Calculations on the reaction Cl* + RuO4 → RuO4Cl* (bound by one of its O in the place of that Cl) on Cl-covered m-HfO2(-111) (terminal: 2.3 nm⁻², bridging: 6.9 nm⁻²) (1.31 nm² slab cell, gas phase at 10 Pa) with transition-state theory on optB88-vdW//r²SCAN+rVV10 (remark: r2SCAN+rVV10 missed its lab check on sticking probabilities; includes the strain of a crowded layer) yield an activation energy for reaction out of the adsorbed state from the Arrhenius equation at 250 °C of 1.11 eV, a log10 of the rate constant from the adsorbed state in s⁻¹ at 250 °C of 0.3, a log10(k_rev/s⁻¹) at 250 °C of 9.9 and a log10(forward TOF / s⁻¹) at 250 °C, without the back reaction of -7.7.
Calculations on the reaction C4H11O3Si* + H2 → Si(nBu)(OH)3 + H* at a full inhibitor layer of butyltrihydroxysilane (bound by Si(nBu)(OH)3 → SiC4H11O3* + H*; 2.8 per nm²) on methylated amorphous SiO2 with 2.8 Si-CH3/nm² and 1.4 OH/nm² (model of SiOCH) (1.45 nm² slab cell, gas phase at 10 Pa) with transition-state theory on optB88-vdW//r²SCAN+rVV10 (remark: r2SCAN+rVV10 missed its lab check on layers' densities and losses; one patch of a glass that a learned potential made; the slab may have a lower form) yield an activation energy for reaction out of the adsorbed state from the Arrhenius equation at 250 °C of 2.63 eV, a log10 of the rate constant from the adsorbed state in s⁻¹ at 250 °C of -15.3, a log10(k_rev/s⁻¹) at 250 °C of 2.0, an E_a,des of the gaseous product at 250 °C (Arrhenius) of 0.98 eV, a log10 k in s⁻¹ for the product desorption step at 250 °C of 9.1 and a log10 of the probability of reaction per gas-surface collision at 250 °C of -27.4.
With transition-state theory on optB88-vdW//r²SCAN+rVV10, we obtain for the reaction Al(iBu)3 → C12H26Al* + H* (by C-H scission; Al(iBu)3 = triisobutylaluminium) at a full inhibitor layer of butanethiol (bound by BuSH → C4H9S* + ½ H2; 6.1 per nm²), less one molecule per cell, on clean (110) surface of tungsten (1.48 nm² slab cell, gas phase at 10 Pa) (remark: not checked against measurements; an unconfirmed saddle; the reference layer relaxed to a lower form; with estimated vibrations) an activation energy for reaction out of the adsorbed state from the Arrhenius equation at 250 °C of 1.06 eV, a log10 of the rate constant from the adsorbed state in s⁻¹ at 250 °C of 1.6, a log10(k_rev/s⁻¹) at 250 °C of 9.0 and a log10 of the probability of reaction per gas-surface collision at 250 °C of -9.2.
With transition-state theory on optB88-vdW//r²SCAN+rVV10, we obtain for the reaction Ru(PhEt)(Et-chd) → Ru(Et-chd)* + PhEt* (Ru(PhEt)(Et-chd) = (1-ethyl-1,4-cyclohexadiene)(ethylbenzene)ruthenium) on clean (111) surface of copper (1.48 nm² slab cell, gas phase at 10 Pa) (remark: r2SCAN+rVV10 missed its lab check on sticking probabilities; the saddle may be that of another motion) an activation energy for reaction out of the adsorbed state from the Arrhenius equation at 250 °C of 0.77 eV, a log10 of the rate constant from the adsorbed state in s⁻¹ at 250 °C of 5.3, a log10(k_rev/s⁻¹) at 250 °C of 0.1 and a log10(forward TOF / s⁻¹) at 250 °C, without the back reaction of 1.9.
Calculations on the reaction [C5H8N]* + Ru(tmm)(CO)3 → [C5H8N]Ru(tmm)(CO)2* + CO (Ru(tmm)(CO)3 = tricarbonyl(trimethylenemethane)ruthenium) at a full inhibitor layer of pentanenitrile (bound by BuCN → C5H8N* + ½ H2; 2.8 per nm²) on clean TiN (100) facet (1.78 nm² slab cell, gas phase at 10 Pa) with transition-state theory on optB88-vdW//r²SCAN+rVV10 (remark: not checked against measurements; its electronic state is in doubt; with estimated vibrations) yield an activation energy for reaction out of the adsorbed state from the Arrhenius equation at 250 °C of 1.85 eV and a log10 of the rate constant from the adsorbed state in s⁻¹ at 250 °C of -4.7.
With transition-state theory on rev-vdW-DF2//r²SCAN+rVV10, we obtain for the reaction CoCp2 → C10H9Co* + H* (by C-H scission; CoCp2 = bis(cyclopentadienyl)cobalt) at a full inhibitor layer of (dimethylamino)trimethylsilane (bound by SiMe3(NMe2) → SiC5H14N* + ½ H2; 1.9 per nm²) on clean (0001) surface of ruthenium (1.57 nm² slab cell, gas phase at 10 Pa) (remark: not checked against measurements; an unconfirmed saddle; its electronic state is in doubt; the inhibitors move aside, over an unknown barrier; with estimated vibrations) an activation energy for reaction out of the adsorbed state from the Arrhenius equation at 250 °C of 0.47 eV, a log10 of the rate constant from the adsorbed state in s⁻¹ at 250 °C of 7.2, a log10(k_rev/s⁻¹) at 250 °C of 6.0 and a log10 of the probability of reaction per gas-surface collision at 250 °C of -4.9.
With transition-state theory on optB88-vdW//r²SCAN+rVV10, we obtain for the reaction O-H* + HfCp(NMe2)3 → O-Hf(NMe2)3* + CpH (HfCp(NMe2)3 = (cyclopentadienyl)tris(dimethylamido)hafnium) on amorphous InGaZnO4 with 6.9 OH per nm² (1.16 nm² cell, gas at 10 Pa) (remark: r2SCAN+rVV10 missed its lab check on sticking probabilities; a higher saddle may lie on the way; crowded by its periodic images; one patch of a glass that a learned potential made; the slab has a lower form) an activation energy for reaction out of the adsorbed state from the Arrhenius equation at 250 °C of 0.67 eV, a log10 of the rate constant from the adsorbed state in s⁻¹ at 250 °C of 8.3, a log10(k_rev/s⁻¹) at 250 °C of 7.1 and a log10 of the probability of reaction per gas-surface collision at 250 °C of 0.0.
With transition-state theory on optB88-vdW//r²SCAN+rVV10, we obtain for the reaction [O]* + Mo(CO)6 → [O]Mo(CO)5* + CO at a full inhibitor layer of acetic acid (bound by AcOH → C2H3O* + O* + ½ H2; 3.9 per nm²) on bare Mo(110) (1.54 nm² cell, gas at 10 Pa) (remark: not checked against measurements; from a constrained structure, not a true saddle; the top may be a constrained point on the way into the layer; with estimated vibrations) an activation energy for reaction out of the adsorbed state from the Arrhenius equation at 250 °C of 1.02 eV, a log10 of the rate constant from the adsorbed state in s⁻¹ at 250 °C of -0.9, a log10(k_rev/s⁻¹) at 250 °C of 2.8 and a log10 of the probability of reaction per gas-surface collision at 250 °C of -11.8.
Calculations on the reaction C2H5O* + H2O → EtOH + OH* at a full inhibitor layer of ethanol (bound by EtOH + OH* → C2H5O* + H2O; 3.4 per nm²) on amorphous MoO3 with 4.1 × 10¹⁴ OH/cm² (model of Mo native oxide) (1.46 nm² slab cell, gas phase at 10 Pa) with transition-state theory on rev-vdW-DF2//r²SCAN+rVV10 (remark: r2SCAN+rVV10 missed its lab check on layers' densities and losses; one patch of a glass that a learned potential made) yield an activation energy for reaction out of the adsorbed state from the Arrhenius equation at 250 °C of 0.58 eV, a log10 of the rate constant from the adsorbed state in s⁻¹ at 250 °C of 6.6 and a log10 of the probability of reaction per gas-surface collision at 250 °C of -7.4.
Calculations on the reaction Hf(NEtMe)4 → C12H31HfN4* + H* (by C-H scission; Hf(NEtMe)4 = tetrakis(ethylmethylamido)hafnium) on clean NiAl (110) facet (0.92 nm² slab cell, gas phase at 10 Pa) with transition-state theory on rev-vdW-DF2//r²SCAN+rVV10 (remark: this method missed its lab check on sticking probabilities; crowded by its periodic images; with estimated vibrations) yield an activation energy for reaction out of the adsorbed state from the Arrhenius equation at 250 °C of 0.70 eV, a log10 of the rate constant from the adsorbed state in s⁻¹ at 250 °C of 6.6, a log10(k_rev/s⁻¹) at 250 °C of 10.5 and a log10 of the probability of reaction per gas-surface collision at 250 °C of 0.0.
With transition-state theory on r²SCAN+rVV10, we obtain for the reaction N-H* + NiCp2 → N-Ni(C5H5)* + CpH (NiCp2 = bis(cyclopentadienyl)nickel) on a-Si3N4 with 4.3 NH2/nm² and 4.3 NH/nm² (1.16 nm² slab cell, gas phase at 10 Pa) (remark: this method missed its lab check on sticking probabilities; a lower path may exist; a spin crossing wasn't calculated; its edge-sharing tetrahedra may be unusually reactive; one patch of a glass that a learned potential made; the slab has a lower form) an activation energy for reaction out of the adsorbed state from the Arrhenius equation at 250 °C of 1.35 eV, a log10 of the prefactor of the reaction from the adsorbed state in s⁻¹ at 250 °C of 10.1, a log10 of the rate constant from the adsorbed state in s⁻¹ at 250 °C of -2.9, a log10(k_rev/s⁻¹) at 250 °C of 7.1 and a log10 of the probability of reaction per gas-surface collision at 250 °C of -13.4.
With transition-state theory on r²SCAN+rVV10, we obtain for the reaction O-H* + Hf(NMe2)4 → O-Hf(NMe2)3* + HNMe2 (Hf(NMe2)4 = tetrakis(dimethylamido)hafnium) at a full inhibitor layer of acetylacetone (enol) (bound by Hacac + OH* → C5H7O2* + H2O; 2.5 per nm²) on disordered RuO2 layer on Ru(0001), with 3.8 OH per nm² (a model of ruthenium's native oxide) (1.57 nm² slab cell, gas phase at 10 Pa) (remark: not checked against measurements; an upper limit; its electronic state is in doubt; one patch of a glass that a learned potential made; with estimated vibrations) an activation energy for reaction out of the adsorbed state from the Arrhenius equation at 250 °C of 0.34 eV, a log10 of the prefactor of the reaction from the adsorbed state in s⁻¹ at 250 °C of 13.1, a log10 of the rate constant from the adsorbed state in s⁻¹ at 250 °C of 9.8, a log10(k_rev/s⁻¹) at 250 °C of 11.5 and a log10 of the probability of reaction per gas-surface collision at 250 °C of 0.0.